Computed values

r²SCAN gives tetragonal CoAl5 [P4/mmm, no. 123] a calculated band gap of 0.0 eV. GGA-PBEsol predicts that rhombohedral TiAlO3 [R-3, no. 148] (biaxial ε∥ = +0.5%, (0001) plane) has a magnetic moment of 0.2 μB/atom. GGA-PBEsol gives monoclinic ordered Ga0.5Al0.5As [C2/m, no. 12] an incompressibility of 65 GPa. PET-OMAD-S (machine-learned potential) gives orthorhombic Ti2NbCo8Al [Fmmm, no. 69] (+2% equibiaxial strain in (001), other strain components zero) a strain energy Es of 13.08 meV atom⁻¹ and a ⟨σ∥⟩ (tension positive) of 8.745 GPa. sX-LDA gives In3Ga2As3Sb2 [I-4m2] a calculated band gap of 0.0 eV. HLE16 predicts that monoclinic Mg3Al2SiO8 [Cm, no. 8] (biaxial ε∥ = +1%, (010) plane) has a hole effective mass mh* harmonically averaged over directions of 3.614 m_e. r²SCAN gives orthorhombic SrNiGe2 [Cmcm, no. 63] (+2.4% equibiaxial strain in (010), other strain components zero) a calculated band gap of 0.0 eV. SCAN gives rhombohedral V4Cr [R-3m, no. 166] (-3% uniaxial deformation along [0001]) a density of states within about 0.2 eV of the Fermi energy of 1.452 states/eV per atom. GGA-PBEsol predicts that hexagonal V4AuAlSi2 [P-6m2, no. 187] has an elastic modulus C33 of 213.6 GPa, an elastic modulus C44 of 91.81 GPa and a Poisson's ratio from the Hill-averaged bulk and shear moduli of 0.362. GGA-PBEsol predicts that tetragonal V3O [I-42m, no. 121] has a density of states within about 0.4 eV of the Fermi energy of 0.772 states/eV per atom, an elastic modulus C11 of 232.6 GPa, an elastic modulus C12 of 97.88 GPa, an elastic modulus C13 of 147.2 GPa, an elastic modulus C33 of 338.8 GPa and an elastic modulus C44 of 90.41 GPa. MACE-MPA-0 (machine-learned potential) gives orthorhombic TaMoCo3Al3 [Pmm2, no. 25] a formation enthalpy of -0.2 eV atom⁻¹. GGA-PBEsol predicts that Mg2TiO4 [P-3m1] (on the lattice of Mg2SiO4) has an average nearest-neighbor distance of 1.851 Å and an average distance from the Ti site to its 4 nearest neighbors of 1.801 Å. r²SCAN predicts that Zr2WTi2C5 [R-3m] (R-3m order with 25% unlike pairs) has a V/N of 11 Å³/atom. r²SCAN predicts that rhombohedral AgSbSe2 (silver antimony selenide) [R-3m, no. 166] has an elastic modulus C44 of 19.08 GPa, a Poisson's ratio from the Hill-averaged bulk and shear moduli of 0.349, a polycrystalline longitudinal elastic wave velocity vl of 3.717 km s⁻¹, a polycrystalline transverse sound velocity of 1.789 km s⁻¹ and a θD from elastic constants of 208.2 K. As measured, AgSbSe2 (Fm-3m) has a Debye temperature of 175 K. r²SCAN gives TaCoSi [F-43m] (on the lattice of WCoSi) a magnetic moment of 0.0 μB/atom. PET-OMat-S (machine-learned potential) predicts that tetragonal KLuTe4 [P4/nbm, no. 125] has an arithmetic mean of the Voigt and Reuss shear moduli of 15.11 GPa, a VRH-averaged elastic modulus E of 38.07 GPa, an elastic modulus C11 of 58.79 GPa, an elastic modulus C12 of 36.48 GPa, an elastic modulus C13 of 9.41 GPa and an elastic modulus C33 of 32.56 GPa.